Calculated properties

| Crystal | Symmetry | Theory | Remark | Highest phonon wavenumber at q = 0 (without LO–TO splitting) [cm^-1] |
|---|---|---|---|---|
| Ta<sub>5</sub>Pt | Cmmm, no. 65 | HSE | without LO-TO splitting | 185 |